Calculations on a single In adatom at a B step (with a triangular microfacet) of Ir(111) with PBEsol (remark: the same calculation in r2SCAN+rVV10 missed its lab check on metal adatoms) yield an adsorption energy of the adatom attached to the step from the lower terrace, free-atom reference (negative = bound) of -4.488 eV.
With r2SCAN+rVV10, we obtain for one Mo adatom at the A step of Os(0001), the step with a square microfacet (remark: this method missed its lab check on metal adatoms) an adsorption energy of the adatom attached to the step from the lower terrace, free-atom reference (negative = bound) of -6.532 eV.
With RPBE, we obtain for a single Mg adatom at an A step (with a square microfacet) of Hf(0001) (remark: the same calculation in r2SCAN+rVV10 missed its lab check on metal adatoms; the slab's magnetism may be an artefact) an adsorption energy of the adatom attached to the step from the lower terrace, free-atom reference (negative = bound) of -1.910 eV.
With r2SCAN+rVV10, we obtain for one Nb adatom at the A step of Ru(0001), the step with a square microfacet (remark: this method missed its lab check on metal adatoms; the slab's magnetism may be an artefact) an adsorption energy of the adatom attached to the step from the lower terrace, free-atom reference (negative = bound) of -7.755 eV.
Calculations on a single Cr adatom at a B step (with a triangular microfacet) of Al(111) with RPBE (remark: the same calculation in r2SCAN+rVV10 missed its lab check on metal adatoms; the adatom is metastable, as it's lower once it enters or rearranges the surface) yield an adsorption energy of the adatom attached to the step from the lower terrace, free-atom reference (negative = bound) of -2.546 eV.